Simulation summary

rev-vdW-DF2 predicts that CH₃CH(CH₃)OH(ads) → CH₃C(CH₃)OH(ads) + H(ads) on Me-amd-precovered (3.1 nm⁻²) Ru(0001) (1.59 nm² cell, Me-amd: N,N'-dimethylacetamidinate) (remark: this method missed its lab check on clean surfaces' barriers; the barrier may be too high, as the path starts above the reactants' lowest state) has an E_a from the adsorbed reactant of 1.59 eV and an E_TS − E(gas-phase reactant) of 1.19 eV.
optB88-vdW//rev-vdW-DF2 gives the reaction MoCp(CO)2(NO)* → Mo(cyclo[CCHCHCHCH])(CO)2(NO)* + H* on Mo(110) precovered with 4.6 NH per nm² (1.75 nm² cell) (remark: the same calculation in rev-vdW-DF2 missed its lab check on clean surfaces' barriers; an adsorbed state may be short-lived; the barrier may be far too high, as the path may not begin at the reactant's lowest pose) an E_a from the adsorbed reactant of 1.17 eV.
RPBE//rev-vdW-DF2 gives the dissociation of adsorbed CH₂CHCCH into adsorbed CHCHCCH and H on Ir(100) an E_a from the adsorbed reactant of 0.38 eV and an E_TS − E(gas-phase reactant) of -2.82 eV.
RPBE//rev-vdW-DF2 predicts that the elementary step CH₃OH* → CH₃* + OH* over Rh(211) at an (EtCp) precoverage of 1.7 per nm² (1.78 nm² cell) (remark: a lower path, on which other bonds change too, may exist) has an E_a from the adsorbed reactant of 1.71 eV, a reverse activation barrier from the separately adsorbed products of 2.61 eV and an E_TS − E(gas-phase reactant) of 1.69 eV.